Computed values

According to SCAN, Li<sub>4</sub>TeSeO<sub>8</sub> (No. 17) has a ΔE<sub>mix</sub> vs. P4122 Li<sub>2</sub>TeO<sub>4</sub> and P4122 Li<sub>2</sub>SeO<sub>4</sub> of 7.034 meV atom⁻¹.

According to HSE06, Li<sub>8</sub>Te<sub>3</sub>SeO<sub>16</sub> (No. 3) (remark: doubtful: it includes the strain energy of another functional's geometry) has a ΔE<sub>mix</sub> vs. P4122 Li<sub>2</sub>TeO<sub>4</sub> and P4122 Li<sub>2</sub>SeO<sub>4</sub> of 5.212 meV atom⁻¹.